First-principles data

Formula	Case	Theory	Remark	Result
dissociation of adsorbed Ru(acac)3 into adsorbed Ru(CH3C(O)CHC(CH2)O)(acac)2 and adsorbed H on Ru(10-15)	acac: acetylacetonate	harmonic transition-state theory on optB88-vdW//rev-vdW-DF2	the same calculation in rev-vdW-DF2 missed its lab check on barriers	log₁₀ of the forward rate constant kf (s⁻¹) at 200 °C 7.9; log₁₀ of the forward rate constant kf (s⁻¹) at 300 °C 8.7; log₁₀ of the forward rate constant kf (s⁻¹) at 400 °C 9.2; log10 of the reverse reaction rate per site in s⁻¹ at unit coverages and 300 °C 1.6; log₁₀ of the surface reaction probability per collision from the gas phase at 300 °C 0.0
HCOOH* → CHOH* + O* on Cp-precovered Mo(110) (2.3 Cp/nm²)	surface cell area 1.75 nm²	harmonic transition-state theory on r²SCAN+rVV10//rev-vdW-DF2	the same calculation in rev-vdW-DF2 missed its lab check on clean surfaces' barriers; the barrier may be too high, as the path starts above the reactants' lowest state	log₁₀ of the forward rate constant kf (s⁻¹) at 200 °C 7.6; log₁₀ of the forward rate constant kf (s⁻¹) at 300 °C 8.6; log₁₀ of the forward rate constant kf (s⁻¹) at 400 °C 9.2; log10 of the reverse reaction rate per site in s⁻¹ at unit coverages and 300 °C -3.9
the reaction RhO(hfac)* → RhO* + hfac* on Rh(111)	hfac: hexafluoroacetylacetonate	harmonic transition-state theory on r²SCAN+rVV10//rev-vdW-DF2	the same calculation in rev-vdW-DF2 missed its lab check on barriers; the slab's lower magnetic state isn't used	log₁₀ of the forward rate constant kf (s⁻¹) at 200 °C 5.4; log₁₀ of the forward rate constant kf (s⁻¹) at 300 °C 6.7; log₁₀ of the forward rate constant kf (s⁻¹) at 400 °C 7.6; log10 of the reverse reaction rate per site in s⁻¹ at unit coverages and 300 °C 10.9
reaction Ni(tmeda)Cl* → NiCl* + tmeda* on Al/Ni-terminated NiAl(110)	tmeda: tetramethylethylenediamine	harmonic transition-state theory on RPBE//rev-vdW-DF2	-	log₁₀ of the forward rate constant kf (s⁻¹) at 200 °C 8.1; log₁₀ of the forward rate constant kf (s⁻¹) at 300 °C 9.0; log₁₀ of the forward rate constant kf (s⁻¹) at 400 °C 9.7; log10 of the reverse reaction rate per site in s⁻¹ at unit coverages and 300 °C 11.4
splitting of surface-bound CHOH into surface-bound HCO and one hydrogen adatom on the (001) face of beta-Mo2N terminated by molybdenum and nitrogen	-	harmonic transition-state theory on optB88-vdW//rev-vdW-DF2	the same calculation in rev-vdW-DF2 missed its lab check on barriers; the program warned about an electronic state	log₁₀ of the forward rate constant kf (s⁻¹) at 200 °C 7.6; log₁₀ of the forward rate constant kf (s⁻¹) at 300 °C 8.5; log₁₀ of the forward rate constant kf (s⁻¹) at 400 °C 9.2
CHOH* → CH* + OH* on Ni/Si-terminated NiSi(111)	-	harmonic transition-state theory on optB88-vdW//rev-vdW-DF2	the same calculation in rev-vdW-DF2 missed its lab check on barriers	log₁₀ of the forward rate constant kf (s⁻¹) at 200 °C 12.8; log₁₀ of the forward rate constant kf (s⁻¹) at 300 °C 12.9; log₁₀ of the forward rate constant kf (s⁻¹) at 400 °C 12.9; log10 of the reverse reaction rate per site in s⁻¹ at unit coverages and 300 °C -3.5
the reaction CH3CH2CH2CH2* → CH3CH2CHCH2* + H* on Ir(211)	-	harmonic transition-state theory on optB88-vdW//rev-vdW-DF2	the same calculation in rev-vdW-DF2 missed its lab check on barriers	log₁₀ of the forward rate constant kf (s⁻¹) at 200 °C 10.9; log₁₀ of the forward rate constant kf (s⁻¹) at 300 °C 11.3; log₁₀ of the forward rate constant kf (s⁻¹) at 400 °C 11.5; log10 of the reverse reaction rate per site in s⁻¹ at unit coverages and 300 °C 3.8
dissociation of adsorbed CHOH into adsorbed HCO and H on the Al/Co-terminated CoAl(110) surface	-	harmonic transition-state theory on optB88-vdW//rev-vdW-DF2	the same calculation in rev-vdW-DF2 missed its lab check on barriers	log₁₀ of the forward rate constant kf (s⁻¹) at 200 °C 8.9; log₁₀ of the forward rate constant kf (s⁻¹) at 300 °C 9.8; log₁₀ of the forward rate constant kf (s⁻¹) at 400 °C 10.4; log10 of the reverse reaction rate per site in s⁻¹ at unit coverages and 300 °C -0.8
formation of Ti(CH3)Cl2* and CH3CH(CH2)CH3* from Ti(CH3CH(CH2)CH3)(CH3)Cl2* on the Al-terminated (110) facet of γ-phase TiAl	-	harmonic transition-state theory on rev-vdW-DF2	this method missed its lab check on barriers; the saddle has no imaginary mode on a rigid slab	log₁₀ of the forward rate constant kf (s⁻¹) at 200 °C 7.2; log₁₀ of the forward rate constant kf (s⁻¹) at 300 °C 8.4; log₁₀ of the forward rate constant kf (s⁻¹) at 400 °C 9.1; log10 of the reverse reaction rate per site in s⁻¹ at unit coverages and 300 °C 9.3
dissociation of adsorbed CH3CH into adsorbed CH3C and H on the Al/Sc-terminated Al3Sc(111) surface	-	harmonic transition-state theory on RPBE//rev-vdW-DF2	-	log₁₀ of the forward rate constant kf (s⁻¹) at 200 °C 1.4; log₁₀ of the forward rate constant kf (s⁻¹) at 300 °C 3.6; log₁₀ of the forward rate constant kf (s⁻¹) at 400 °C 5.1; log10 of the reverse reaction rate per site in s⁻¹ at unit coverages and 300 °C 8.0
the reaction AlH(N(CH3)3)* → Al(N(CH3)3)* + H* on Al-terminated θ-CuAl2(001)	-	harmonic transition-state theory on rev-vdW-DF2	this method missed its lab check on barriers; the surface itself rearranges	log₁₀ of the forward rate constant kf (s⁻¹) at 200 °C 9.0; log₁₀ of the forward rate constant kf (s⁻¹) at 300 °C 9.6; log₁₀ of the forward rate constant kf (s⁻¹) at 400 °C 10.1; log10 of the reverse reaction rate per site in s⁻¹ at unit coverages and 300 °C 10.5
the reaction SiF3I* → SiF2I* + F* on Si-terminated PtSi(011) (axes b < a < c)	-	harmonic transition-state theory on RPBE//rev-vdW-DF2	further bonds break past the saddle; the reactant is unbound in this method, so this means little	log₁₀ of the forward rate constant kf (s⁻¹) at 200 °C 2.2; log₁₀ of the forward rate constant kf (s⁻¹) at 300 °C 4.1; log₁₀ of the forward rate constant kf (s⁻¹) at 400 °C 5.4
CH3OH(a) → CH3(a) + OH(a) at the Si-terminated NbSi2(10-12) surface	-	harmonic transition-state theory on rev-vdW-DF2	this method missed its lab check on barriers; a structure isn't fully relaxed; a lower path, on which other bonds change too, may exist	log₁₀ of the forward rate constant kf (s⁻¹) at 200 °C 5.3; log₁₀ of the forward rate constant kf (s⁻¹) at 300 °C 6.8; log₁₀ of the forward rate constant kf (s⁻¹) at 400 °C 7.9; log10 of the reverse reaction rate per site in s⁻¹ at unit coverages and 300 °C -9.7; log₁₀ of the surface reaction probability per collision from the gas phase at 300 °C -4.5
reaction CH2C* → CH2* + C* on Mo/Si-terminated tetragonal MoSi2(110)	-	harmonic transition-state theory on rev-vdW-DF2	this method missed its lab check on barriers	log₁₀ of the forward rate constant kf (s⁻¹) at 200 °C -6.2; log₁₀ of the forward rate constant kf (s⁻¹) at 300 °C -2.9; log₁₀ of the forward rate constant kf (s⁻¹) at 400 °C -0.5; log10 of the reverse reaction rate per site in s⁻¹ at unit coverages and 300 °C 0.5
CHNH2(a) → CHNH(a) + H(a) on the Si-terminated (10-12) face of TaSi2	-	harmonic transition-state theory on optB88-vdW//rev-vdW-DF2	the same calculation in rev-vdW-DF2 missed its lab check on barriers; the surface itself rearranges	log₁₀ of the forward rate constant kf (s⁻¹) at 200 °C 4.6; log₁₀ of the forward rate constant kf (s⁻¹) at 300 °C 6.1; log₁₀ of the forward rate constant kf (s⁻¹) at 400 °C 7.2; log10 of the reverse reaction rate per site in s⁻¹ at unit coverages and 300 °C 3.0
decomposition of surface-bound C2H4 to 2 surface-bound CH2 fragments on the Cu(111) facet	-	harmonic transition-state theory on RPBE//rev-vdW-DF2	the saddle has no imaginary mode on a rigid slab; the reactant is unbound in this method, so this means little	log₁₀ of the forward rate constant kf (s⁻¹) at 200 °C -7.2; log₁₀ of the forward rate constant kf (s⁻¹) at 300 °C -3.8; log₁₀ of the forward rate constant kf (s⁻¹) at 400 °C -1.3
SiHN(C(CH3)(NCH(CH3)2))(CH(CH3)2)* → iPr-amd* + SiH* on the Co/Si-terminated CoSi(100) surface	iPr-amd: N,N'-diisopropylacetamidinate	harmonic transition-state theory on optB88-vdW//rev-vdW-DF2	the same calculation in rev-vdW-DF2 missed its lab check on barriers	log₁₀ of the forward rate constant kf (s⁻¹) at 200 °C 11.5; log₁₀ of the forward rate constant kf (s⁻¹) at 300 °C 11.7; log₁₀ of the forward rate constant kf (s⁻¹) at 400 °C 11.9; log10 of the reverse reaction rate per site in s⁻¹ at unit coverages and 300 °C 8.6
SiHOCH(CH3)2* dissociation to CH3CH(CH3)O* and SiH* on the silicon-terminated (021) surface of C49-phase TiSi2 (a < c < b setting)	-	harmonic transition-state theory on rev-vdW-DF2	this method missed its lab check on barriers; the surface itself rearranges	log₁₀ of the forward rate constant kf (s⁻¹) at 200 °C 11.8; log₁₀ of the forward rate constant kf (s⁻¹) at 300 °C 12.1; log₁₀ of the forward rate constant kf (s⁻¹) at 400 °C 12.3
dissociation of adsorbed CH3CH(CH2)CH3 into adsorbed CH3CH(CH2)CH2 and H on the Al/Ir-terminated IrAl(110) surface	-	harmonic transition-state theory on rev-vdW-DF2	this method missed its lab check on barriers	log₁₀ of the forward rate constant kf (s⁻¹) at 200 °C 8.1; log₁₀ of the forward rate constant kf (s⁻¹) at 300 °C 8.8; log₁₀ of the forward rate constant kf (s⁻¹) at 400 °C 9.4; log10 of the reverse reaction rate per site in s⁻¹ at unit coverages and 300 °C 5.8
elementary step CH3C* → CH2C* + H* on the Si-terminated (011) surface of MnP-type RhSi (axes b < a < c)	-	harmonic transition-state theory on r²SCAN+rVV10//rev-vdW-DF2	the same calculation in rev-vdW-DF2 missed its lab check on barriers	log₁₀ of the forward rate constant kf (s⁻¹) at 200 °C 7.9; log₁₀ of the forward rate constant kf (s⁻¹) at 300 °C 8.7; log₁₀ of the forward rate constant kf (s⁻¹) at 400 °C 9.3; log10 of the reverse reaction rate per site in s⁻¹ at unit coverages and 300 °C 6.9
reaction Al(CH3CH(CH2)CH3)2(CH2CHCH2)* → Al(CH3CH(CH2)CH3)2* + CH2CHCH2* on Al/Rh-terminated RhAl(110)	-	harmonic transition-state theory on RPBE//rev-vdW-DF2	a bond is so stretched that an adsorbate may be little more than its pieces; the barrier may be far too high, as the path may not begin at the reactant's lowest pose; the path may not begin at the reactant's pose; no saddle was found on the path	log₁₀ of the forward rate constant kf (s⁻¹) at 200 °C 7.3; log₁₀ of the forward rate constant kf (s⁻¹) at 300 °C 8.3; log₁₀ of the forward rate constant kf (s⁻¹) at 400 °C 9.1
Al(C2H5)2* + TiCl4* → Al(C2H5)2Cl* + TiCl3* on Al3Ti(110) (Al termination)	-	harmonic transition-state theory on RPBE//rev-vdW-DF2	-	common logarithm of the rate constant of the forward reaction in s⁻¹ per site, at 200 °C and unit coverages 6.0; common logarithm of the rate constant of the forward reaction in s⁻¹ per site, at 300 °C and unit coverages 7.2; common logarithm of the rate constant of the forward reaction in s⁻¹ per site, at 400 °C and unit coverages 8.0; log10 of the reverse reaction rate per site in s⁻¹ at unit coverages and 300 °C 9.3
CH3NCH(a) → CH3NC(a) + H(a) on the Al-terminated (100) face of RuAl	-	harmonic transition-state theory on RPBE//rev-vdW-DF2	-	log₁₀ of the forward rate constant kf (s⁻¹) at 200 °C 0.9; log₁₀ of the forward rate constant kf (s⁻¹) at 300 °C 3.0; log₁₀ of the forward rate constant kf (s⁻¹) at 400 °C 4.4; log10 of the reverse reaction rate per site in s⁻¹ at unit coverages and 300 °C 9.8